First-principles data

| Compound | Space group | System | Functional | Remark | Electron effective mass [electron masses] | measured |
|---|---|---|---|---|---|---|
| wurtzite MgO | P63mc | - | PBEsol | - | 0.34 | - |
| O9 Pb3 Ti1 Zr2 | Cmmm | external pressure of 6 GPa | LDA | doubtful | 0.34 | - |
| BaSnO2 | P4mm | - | LDA | - | 0.36 | - |
| paraelectric hexagonal YGaO₃ | - | - | PBE | - | 0.35 | - |
| Cl4 Cs1 Sc1 | P4₂/nmc | under biaxial strain of -2% in the (001) plane | PBEsol | doubtful | 2.61 | - |
| Ba1 Ge1 H2 O4 | I4̄2d | external pressure of 6 GPa | PBEsol | - | 0.43 | - |
| O5 Sn1 W1 | Pm | +1.6% equibiaxial strain in (001), other strain components zero | PBEsol | doubtful | 0.57 | - |
| ordered ZnS₀.₅Se₀.₅ | Cm | under biaxial strain of +0.5% in the (100) plane | PBEsol | - | 0.13 | - |
| ordered GaP₀.₅As₀.₅ | P3m1 | - | PBE | - | 0.06 | - |
| ordered Zn₂Sn₀.₅Si₀.₅O₄ | I4̄ | in the Zn₄GeSiO₈ lattice | r2SCAN | - | 0.30 | - |
| silica | C2/c | under biaxial strain of -0.8% in the (010) plane | PBEsol | - | 0.53 | SiO2 (amorphous): electron mass 0.5 m_e (film, tunnelling effective mass, thermally grown thin oxide, Fowler-Nordheim tunnelling) |
| In2 N7 Sc4 Y1 | Cm | - | rSCAN | - | 0.40 | - |